Calculated properties

Q: What does LDA give for ScAgIn2 (Fm-3m)?
A: The cell volume per atom is 20 Å3/atom.

Q: What does r²SCAN give for SiN2 (Pa-3) (remark: without LO-TO splitting)?
A: The top zone-centre optical mode is 1019 cm-1.

Q: What does GGA-PBEsol give for BaCu (Cmcm, no. 63)?
A: The room-temperature resistivity is 31 μΩ·cm.

Measurements on AlAs (F-43m) find a band gap of 2.16 eV (298 K).
Task: estimate the HSE result for wurtzite aluminium arsenide (P63mc, no. 186).
Answer: computed VBM–CBM gap 2.4 eV

Task: estimate the revTPSS result for InMg4Pd (I422, no. 97).
Answer: mean density of states in a window of roughly ±0.2 eV centred on E_F 0.331 states/eV per atom

Q: What does r²SCAN give for Mg2O6SrTe (R-3, no. 148) (pressurized to 2.5 GPa)?
A: The total (electronic + ionic) dielectric constant is 11.

Task: estimate the HSE result for B11 AuTi (+2.25% shear, axes [110] and [001]) (remark: without LO-TO splitting).
Answer: top zone-centre optical mode 305 cm-1

Task: estimate the r²SCAN result for Li2GeS3 (Cc) (remark: without LO-TO splitting).
Answer: top zone-centre optical mode 433 cm-1